PET-OMat-S (machine-learned potential) gives ordered K<sub>0.5</sub>Rb<sub>0.5</sub>H [P4/mmm, tetragonal] an elastic constant C44 of 1.95 GPa, a Poisson's ratio (Hill average) of 0.267, a longitudinal speed of sound in a polycrystal of 3.211 km/s, a transverse speed of sound in a polycrystal of 1.812 km/s and an elastic Debye temperature of 214.5 K. EAM (force field) predicts that Al3 Cu1 Pt1 [P3m1, trigonal] (remark: doubtful: it relaxed to a cell whose proportions differ from the given one's by over 8%) has an elastic constant C44 of 21.77 GPa, a Poisson's ratio (Hill average) of 0.431, a longitudinal speed of sound in a polycrystal of 3.818 km/s, a transverse speed of sound in a polycrystal of 1.329 km/s and an elastic Debye temperature of 179.2 K. PET-MAD-S 1.6 (machine-learned potential) gives ordered PbS<sub>0.2</sub>Te<sub>0.8</sub> [I4/mmm, tetragonal] an elastic constant C44 of 9.68 GPa, a Poisson's ratio (Hill average) of 0.282, a longitudinal speed of sound in a polycrystal of 2.926 km/s, a transverse speed of sound in a polycrystal of 1.611 km/s and an elastic Debye temperature of 165.8 K. PBE+D3(BJ) gives Zr2SeTe3 [P3m1] an elastic constant C44 of 6.37 GPa and a Poisson's ratio (Hill average) of 0.323.